Simulation summary

formula & case & method & remark & result \\
\hline
dissociation N2O* → NO* + N* on the Mo(110) surface precovered with 1.1 toluene molecules per nm² & slab area 1.75 × 10⁻¹⁴ cm² per cell & rev-vdW-DF2 & this method missed its lab check on clean surfaces' barriers; an adsorbed state may be short-lived; it may split as it lands; the top lies below the separated reactants or products & transition-state energy relative to the adsorbed reactant -0.06 eV \\
reaction CH4* → CH3* + H* on Ir(211) precovered with 8.2 CH3 per nm² & slab area 1.09 × 10⁻¹⁴ cm² per cell & rev-vdW-DF2 & this method missed its lab check on clean surfaces' barriers; the barrier may be too high, as the path starts above the reactants' lowest state & transition-state energy relative to the adsorbed reactant 1.31 eV; reverse E_a relative to isolated adsorbed products 0.59 eV; transition-state energy referenced to the vapour-phase reactant 1.17 eV; difference in gas-referenced transition-state energy between the covered and clean surfaces (covered − clean) 1.16 eV \\
SiH4(ads) → SiH3(ads) + H(ads) on MoSi2(112) (tetragonal, Si termination, Cl precoverage 4.8 nm⁻²) & slab area 1.24 × 10⁻¹⁴ cm² per cell & RPBE//rev-vdW-DF2 & the saddle has no imaginary mode on a rigid slab; the reactant is unbound in this method, so this means little & transition-state energy relative to the adsorbed reactant 0.69 eV \\
Al(CH3)2Cl* → Al(CH3)2* + Cl* on Al/Ni-terminated NiAl(110) with 8.5 preadsorbed CO per nm² & slab area 0.94 × 10⁻¹⁴ cm² per cell & r²SCAN+rVV10//rev-vdW-DF2 & the same calculation in rev-vdW-DF2 missed its lab check on clean surfaces' barriers; the saddle has no imaginary mode on a rigid slab & transition-state energy relative to the adsorbed reactant 0.44 eV \\
surface reaction O2(ad) → 2 O(ad) on Ru(0001) with coadsorbed CO (9.8 nm⁻²) & slab area 1.02 × 10⁻¹⁴ cm² per cell & optB88-vdW//rev-vdW-DF2 & the same calculation in rev-vdW-DF2 missed its lab check on clean surfaces' barriers & transition-state energy relative to the adsorbed reactant 0.06 eV; reverse E_a relative to isolated adsorbed products 3.38 eV \\
*Nb(CH3)3Cl2 decomposition to *Nb(CH3)2Cl2 + *CH3 over the Si-terminated (10-12) facet of NbSi2 already covered by 7.8 Cl adatoms per nm² & slab area 1.53 × 10⁻¹⁴ cm² per cell & optB88-vdW//rev-vdW-DF2 & the same calculation in rev-vdW-DF2 missed its lab check on clean surfaces' barriers; the surface itself rearranges; an adsorbed state may be short-lived; the layer has a lower arrangement that the search missed; DFT didn't follow the whole path & transition-state energy relative to the adsorbed reactant 0.72 eV \\
decomposition of CH3OH* to CH2OH* + H* over Rh(211) in the presence of coadsorbed cyclopentadienyl (Cp) at 1.7 nm⁻² & slab area 1.78 × 10⁻¹⁴ cm² per cell & RPBE//rev-vdW-DF2 & the search may have missed a lower arrangement of the layer & transition-state energy relative to the adsorbed reactant 0.67 eV; reverse E_a relative to isolated adsorbed products 0.94 eV \\
the reaction SiH3N(CH3)2* → N(CH3)2* + SiH3* on Si-terminated IrSi(011) (axes b < a < c) precovered with 5.1 F per nm² & 1.57 nm² cell & optB88-vdW//rev-vdW-DF2 & the same calculation in rev-vdW-DF2 missed its lab check on clean surfaces' barriers; it may split as it lands; the surface itself rearranges; only an estimate, as no saddle converged & transition-state energy relative to the adsorbed reactant 0.95 eV \\
the reaction Al(CH3CH(CH2)CH3)2(Cp)* → Al(CH3CH(CH2)CH3)(Cp)* + CH3CH(CH2)CH3* on Al-terminated Ni2Al3(10-11) & - & optB88-vdW//rev-vdW-DF2 & the same calculation in rev-vdW-DF2 missed its lab check; an adsorbate's ring lies on the surface, and has nearly left its metal & transition-state energy relative to the adsorbed reactant 0.49 eV \\
bond-breaking step that turns adsorbed AlCl3 into adsorbed AlCl2 plus chlorine adatom on Al/Ru-terminated RuAl(110) & - & optB88-vdW//rev-vdW-DF2 & the same calculation in rev-vdW-DF2 missed its lab check; it probably has a faster way to split & transition-state energy relative to the adsorbed reactant 0.12 eV; transition-state energy referenced to the vapour-phase reactant -2.15 eV \\
AlHI2* → AlHI* + I* step on a η2-CuAl(001) slab with Al/Cu termination, Miller indices referred to axes b < c < a & - & optB88-vdW//rev-vdW-DF2 & the same calculation in rev-vdW-DF2 missed its lab check & transition-state energy relative to the adsorbed reactant 0.09 eV; transition-state energy referenced to the vapour-phase reactant -2.27 eV \\
cyclo[CCHCHCHCH]* -> CHCHCHCCH* on Co/Si-terminated CoSi2(110) & - & r²SCAN+rVV10//rev-vdW-DF2 & the same calculation in rev-vdW-DF2 missed its lab check; the saddle is mainly another motion than the bond's breaking & transition-state energy relative to the adsorbed reactant 1.10 eV \\
surface decomposition of HCO* to CO* + H* on the Si termination of Mo5Si3(110) & - & r²SCAN+rVV10//rev-vdW-DF2 & the same calculation in rev-vdW-DF2 missed its lab check & transition-state energy relative to the adsorbed reactant 0.76 eV \\
the reaction Al(N(CH3)2)3* → Al(N(CH3)2)2* + N(CH3)2* on Al/Sc-terminated Al3Sc(111) precovered with 15.3 Al per nm² & 2.03 nm² cell & r²SCAN+rVV10//rev-vdW-DF2 & the same calculation in rev-vdW-DF2 missed its lab check on clean surfaces' barriers; the surface itself rearranges; the layer rearranges into a higher form than its reference, and a lower one may exist & transition-state energy relative to the adsorbed reactant 0.81 eV; transition-state energy referenced to the vapour-phase reactant -1.73 eV; difference in gas-referenced transition-state energy between the covered and clean surfaces (covered − clean) -0.11 eV \\
reaction Ti(cyclo[CCHCHCHCH])* → Ti* + cyclo[CCHCHCHCH]* on Si/Ti-terminated C54-TiSi2(131) (axes a < b < c) & - & rev-vdW-DF2 & this method missed its lab check; DFT didn't follow the whole path & transition-state energy relative to the adsorbed reactant 1.86 eV \\
cyclo[CH2CH2CH2CHCH2CH2CHCH]* → cod* + H* on Pt(111) & cod: 1,5-cyclooctadiene & r²SCAN+rVV10//rev-vdW-DF2 & the same calculation in rev-vdW-DF2 missed its lab check & transition-state energy relative to the adsorbed reactant 0.88 eV \\